Calculated properties

1. gaseous SiBr2I2, name: dibromodiiodosilane: ωB97M-V//ωB97X-D3(BJ) VIE 9.65 eV
2. the gas-phase dissociation Pt(C2H4)(CO)2⁻ → Pt(C2H4)(CO)⁻ + CO: ωB97M-V//ωB97X-D3(BJ) (remark: not checked against measurements) dissociation energy at 0 K 0.95 eV
3. cubic Ni$_{3}$Al [#221], V_Ni–F complex, F adjacent to 1 Al and 2 Ni: DFT-r2SCAN (remark: run without spin, though r2SCAN would give the crystal moments; rough, from a coarse k-mesh) relaxation volume 3.5 Å³
4. single water molecule introduced into a-InGaZnO$_{4}$ (remaining whole or reacting to form two -OH groups), at a site beside a void where it rests at charge 0 as two hydroxyls, with O bonded to In at 2.15 Å, In at 2.25 Å, Ga at 2.27 Å, and O bonded to Zn at 2.05 Å, Zn at 2.12 Å, In at 2.38 Å: DFT-r2SCAN (remark: a learned potential made the glass; not checked against measurements, and a related check on crystals missed; one site in one model) energy change on splitting the molecule into two hydroxyl groups -0.18 eV
5. alpha-Al$_{2}$O$_{3}$ [#167], nitrogen substituting for oxygen, charge +2, spin 1/2, about C1 symmetry, nucleus: Al with 5 O at 1.83 to 1.96 Å and 1 N at 2.11 Å, 2.11 Å from the atom with the most spin: PBEsol on HSE06 geometries (remark: the isotropic part lacks core polarization) a$_{iso}$(²⁷Al) -12.0 MHz, axial part b of the aluminum-27 hyperfine interaction (A∥ = A$_{iso}$ + 2b) 2.10 MHz
6. gas-phase dissociation Cu(acac)2 → Cu(acac) + acac, acac: acetylacetonato: r2SCAN-D4//ωB97X-D3(BJ) (remark: not checked against measurements) BDE at 0 K 3.46 eV
7. tetragonal PbTiO3 [P4mm], C on Pb's site, with the pure elements as reservoirs: r2SCAN with HSE06 band edges (remark: not checked against measurements) defect formation energy at mid-gap 2.78 eV, most stable charge state with the Fermi level at midgap 2 e
8. gas-phase reaction Ti(SiMe3)(OMe)3 → Ti(OMe)3 + SiMe3: a collision-limit estimate on CCSD(T)//PBE0-D3(BJ) (remark: not checked against measurements) log10(k∞,max/s⁻¹) at 200 °C -2.0, log10(k∞,max/s⁻¹) at 300 °C 2.0, log10(k∞,max/s⁻¹) at 400 °C 4.8
9. gas-phase electron-impact dissociative ionization SiF(NH$_{2}$)$_{2}$ + e⁻ → F⁺ + Si(NH$_{2}$)$_{2}$ + 2e⁻: B2GP-PLYP-D3(BJ)//ωB97X-D3(BJ) (remark: not checked against measurements) thermodynamic energy threshold E$_{thr}$ at 0 K 21.93 eV
10. amorphous indium gallium zinc oxide with an atomic ratio of In:Ga:Zn = 1:1:4, O atom (bonded to 1 Ga and 3 Zn; 2.54 Å from the defect) at an O vacancy (charge +2; the missing O was bonded to 1 In and 3 Zn; nearest metals Zn at 2.4 Å, Zn at 2.4 Å, Zn at 2.4 Å, In at 2.6 Å and Zn at 3.1 Å): DFT-r2SCAN (remark: such values missed their lab check; a learned potential made the glass; includes a lasting rearrangement of the glass) nuclear quadrupole coupling constant C_Q of ¹⁷O 1.41 MHz, EFG asymmetry parameter η 0.71
11. aqueous Ge–Ge hydrolysis of the germanium model cluster Ge(OH)$_{3}$–GeH$_{3}$, microsolvated by 3 additional waters, in pure water, associative channel: B3LYP-D4/C-PCM (remark: this method missed its lab check; ωB97M-V's barriers for Ge and SiGe are far above those from measured etch rates) Gibbs free energy at 25 °C of the upper point relative to the lower point (points taken from the ωB97M-V barrier) 159.3 kJ/mol
12. bare TiN(100), Al atom (bonded to 3 C, and to N of the surface) of intact adsorbed AlEt3, coverage 0.86 per nm²: r2SCAN+rVV10 minimum bond distance r$_{min}$(Al–C) 2.00 Å, distance from Al to its farthest bonded C neighbor 2.06 Å, bond length between adsorbate Al and surface N 1.93 Å, z coordinate relative to the highest non-hydrogen atom of the slab without adsorbate 2.0 Å
13. electron-capture-induced dissociation of vapor-phase Pd(OAc) into OAc and Pd⁻: CCSD(T)//ωB97X-D3(BJ) (remark: not checked against measurements) thermodynamic energy threshold E$_{thr}$ at 0 K 2.47 eV
14. w-AlN, hydrogen interstitial defect complexed with an aluminum-site vacancy, defect charge 0, Cs point symmetry: PBEsol at r2SCAN's lattice (remark: the ground state's spin is unsure) H–N bond length at the defect 1.040 Å, H···A distance (A = nearest acceptor faced by the defect H, here N) 2.504 Å
15. the gas-phase dissociative ionization e⁻ + BH(OMe)2 → B(OMe)2 + H⁺ + 2 e⁻: r2SCAN-D4//ωB97X-D3(BJ) (remark: not checked against measurements) thermodynamic energy threshold E$_{thr}$ at 0 K 17.94 eV
16. reaction Pt(CH3)3Cp(g) + SiH3CH3(g) → PtSi(s) + CpH(g) + 2 C2H4(g) + 3 H2(g): optB88-vdW//rev-vdW-DF2 (remark: this method missed its lab check, putting depositions too far uphill) reaction energy (electronic) -0.30 eV, thermodynamic driving force as ΔG of reaction at 200 °C, each gas at 1 bar -3.00 eV, thermodynamic driving force as ΔG of reaction at 300 °C, each gas at 1 bar -3.47 eV, thermodynamic driving force as ΔG of reaction at 400 °C, each gas at 1 bar -3.94 eV
17. amorphous HfO$_{2}$ with 6.7 OH/nm², reaction O-H* + HfCl4 → O-HfCl3* + HCl at a full inhibitor layer of benzenethiol (bound by PhSH + OH* → C6H5S* + H2O; 4.2 per nm²), less one molecule per cell,, cell footprint 1.19 nm², gas pressure set to 10 Pa: transition-state theory on HSE06-D3(BJ)//r2SCAN+rVV10 (remark: not checked against measurements; a higher saddle may lie on the way; no saddle was found; one patch of a glass that a learned potential made; the products lie above the transition state; with estimated vibrations) log₁₀ of the net reaction rate per surface site (s⁻¹) at 150 °C, side reactions ignored -6.0, log₁₀ of the net reaction rate per surface site (s⁻¹) at 250 °C, side reactions ignored -2.1, log₁₀ of the net reaction rate per surface site (s⁻¹) at 350 °C, side reactions ignored -1.2
18. gas-phase reaction Ru(CH2CHCHCH2)(PhEt) → Ru(CH2CHCHCH2) + PhEt, PhEt: ethylbenzene: PBE0-D3(BJ) (remark: not checked against measurements) reaction enthalpy at 298 K 302.2 kJ/mol, ΔrS at 298 K, 1 bar 197 J/(mol K)
19. clean Ru(0001) surface, inhibitor layer of phenol (bound by phenol → C6H5O* + ½ H2), 1.57 nm² supercell, coverage of 0.6 molecules/nm²: r2SCAN+rVV10 vdW surface coverage fraction 0.24, diameter of the largest opening between the molecules 8.2 Å, mean h$_{top}$ of the molecules, measured from the surface 2.6 Å
20. gas-phase ion-pair formation e⁻ + CF3CH=CF2 → CF3CCF2⁺ (rearranged) + H⁻ + e⁻, parent molecule: 1,1,3,3,3-pentafluoropropene: ωB97M-V//ωB97X-D3(BJ) (remark: not checked against measurements) thermodynamic energy threshold E$_{thr}$ at 0 K 11.94 eV
21. gas-phase reaction Al(NMe2)3 + NH3 → Al(NH2)(NMe2)2 + HNMe2: ωB97M-V//PBE0-D3(BJ) (remark: not checked against measurements) reaction enthalpy at 298 K -2.2 kJ/mol, Δ$_{r}$G (298 K, 1 bar) -14 kJ/mol, Δ$_{r}$G (500 K, 1 bar) -22 kJ/mol, Δ$_{r}$G (700 K, 1 bar) -31 kJ/mol
22. nonstoichiometric wurtzite-type Zn$_{0.67}$Mg$_{0.33}$O in which 2.08% of the oxygen positions are left empty and uncompensated, unstressed, one Zn$_{32}$Mg$_{16}$O$_{47}$ SQS, uniform polarity inversion across the flat-layer hexagonal state: DFT (LDA) (remark: the same calculation in r2SCAN+rVV10 missed its lab check; real films switch at far lower fields) intrinsic switching field from the maximum slope of the energy path, forward 12.7 MV/cm, backward-switching intrinsic E$_{c}$, from the steepest gradient of the energy–polarization path 13.0 MV/cm
23. conversion of adsorbed CH$_{2}$CCHCH and adsorbed oxygen into adsorbed CH$_{2}$CCHC and adsorbed OH on Ir(111): harmonic transition-state theory on optB88-vdW//rev-vdW-DF2 (remark: the same calculation in rev-vdW-DF2 missed its lab check on barriers) base-10 logarithm of the per-site forward rate constant in s⁻¹ at 200 °C and unit coverages -0.5, base-10 logarithm of the per-site forward rate constant in s⁻¹ at 300 °C and unit coverages 1.9, base-10 logarithm of the per-site forward rate constant in s⁻¹ at 400 °C and unit coverages 3.6, log₁₀(k_−1/s⁻¹), reverse step, per site with θ = 1 for each reacting adsorbate, T = 300 °C 4.4
24. amorphous SiO2 with 4.1 Si-CH3 per nm², C atom (in C5H2F6O2; bonded to H and 2 C) of reacted hexafluoroacetylacetone (enol) (turned into C6H5F6O2 (with CH3 from the slab, on Si)), coverage 0.69 per nm²: r2SCAN ΔSCF on r2SCAN+rVV10 geometries (remark: not checked against measurements; one small patch, and a learned potential made the glass; other products may be lower) ΔBE(C 1s) vs. C bonded to H and 2 C in Hhfac(g) -1.90 eV, initial-state part of the C 1s shift (relative to C bonded to H and 2 C in gaseous Hhfac) -0.94 eV, final-state (screening) part of the C 1s shift (relative to C bonded to H and 2 C in gaseous Hhfac) -0.96 eV
25. SiH$_{2}$CH$_{3}$/Ni(111) adsorption system: rev-vdW-DF2 net charge of the adsorbed species by Bader analysis 0.34 e, ΔΦ (after minus before adsorption) at one adsorbate per 0.85 nm² -0.81 eV, maximum harmonic vibrational wavenumber of the adsorbate 3034 1/cm
26. cubic diamond (C), manganese interstitial defect: DFT-HSE06 (remark: a lower state may be missing; this method missed its lab check) q$_{max}$ (stable charge states) 1 e
27. rutile GeO$_{2}$ [#136], oxygen-site vacancy complexed with fluorine substituting for oxygen, in the most stable geometry along its diffusion pathway: DFT-r2SCAN (remark: the pair may not be bound; a rival form or path lies close; not checked against measurements) Ω$_{rel}$ for q = +3 with E$_{F}$ at the valence-band maximum 6.2 Å³, relaxation volume in charge state +3 with the Fermi level at the conduction band minimum 30.9 Å³
28. gas-phase reaction AlH2(SiMe3) → AlH + SiHMe3: transition-state theory on ωB97M-V//PBE0-D3(BJ) (remark: not checked against measurements) log10 of the high-pressure-limit rate constant in s⁻¹ at 200 °C -5.1, log10 of the high-pressure-limit rate constant in s⁻¹ at 300 °C -2.0, log10 of the high-pressure-limit rate constant in s⁻¹ at 400 °C 0.1
29. amorphous In-Ga-Zn oxide (In:Ga:Zn = 2:2:1), O atom (bonded to 2 In, 1 Ga and 1 Zn; 3.46 Å from the defect) at interstitial H (charge +1; as a hydroxyl; nearest metals Ga at 2.4 Å, In at 2.5 Å, Ga at 2.5 Å, Zn at 2.6 Å and Ga at 2.9 Å): HSE06 on r2SCAN geometries (remark: such values missed their lab check; a learned potential made the glass) nuclear quadrupole coupling constant C_Q of ¹⁷O 1.70 MHz
30. P21/c-phase Hf$_{0.5}$Zr$_{0.5}$O$_{2}$ with 3.12% of cation sites Y, 3.12% of cation sites Sc and 1.56% of O sites vacant to compensate charge, fully relaxed, single Hf$_{15}$Zr$_{15}$YScO$_{63}$ SQS: DFT-r2SCAN (remark: not checked against measurements) energy relative to the polar orthorhombic Pca2_1 phase -49.5 meV per formula unit
31. gas-phase reaction Sc(MeCp)3 → Sc(MeCp)2 + MeCp: RPBE//PBE0-D3(BJ) (remark: not checked against measurements) reaction enthalpy at 298 K 196.6 kJ/mol
32. clean Cu(111) surface, tricarbonyl(trimethylenemethane)ruthenium adsorbed on a full inhibitor layer of CF3COOH (bound by CF3COOH → C2O2F3* + ½ H2; 6.1 per nm²), cell footprint 1.48 nm², gas pressure set to 10 Pa: transition-state theory on r2SCAN+rVV10 (remark: not checked against measurements; with estimated vibrations) log10 of the equilibrium fractional coverage by the intact molecule at 250 °C, ignoring reactions -11.2